Computed values

1. C$_{20}$H$_{19}$N [P$\bar{1}$]: r2SCAN+rVV10 effective hole mass 17° away from the [110] direction 3.0 m_e
2. Cs3B6H12Se4Br [P63mc]: r2SCAN ab-plane hole mass 30 m_e, m*$_{h}$,∥c 15 m_e
3. TlAgMnBr4 [P21/m]: r2SCAN+U+rVV10 hole effective mass along [010] 0.77 m_e, m$_{h}$* (3° from c) 5.1 m_e, m$_{h}$* (3° from a*) 37 m_e
4. InSbS$_{3}$ [Pnma]: r2SCAN+rVV10 hole effective mass along [010] 0.83 m_e, m*$_{h}$,∥c 1.4 m_e, m*$_{h}$,a 3.2 m_e
5. MgCa$_{5}$Te$_{6}$ [C2/m]: r2SCAN+rVV10 effective hole mass 3° away from the [101] direction 0.61 m_e, effective hole mass 3° away from the [10$\bar{1}$] direction 0.65 m_e, hole effective mass along [010] 0.66 m_e
6. BaCuC$_{2}$O$_{6}$ [P$\bar{1}$]: r2SCAN hole eff. mass (5° from a) 1.6 m_e, hole effective mass at 13° from the normal to the ab plane 6.1 m_e, effective mass of holes at 3° to the ac-plane normal 20 m_e
7. Zr$_{9}$LaO$_{20}$ [P1]: r2SCAN hole eff. mass (22° from a) 6.5 m_e, effective hole mass 23° away from the [1$\bar{1}$1] direction 9.1 m_e, effective hole mass 17° away from the [1$\bar{1}$$\bar{1}$] direction 16 m_e
8. SrCCl [C2/m]: r2SCAN m$_{h}$* (2° from a*) 1.9 m_e, hole effective mass along [010] 4.6 m_e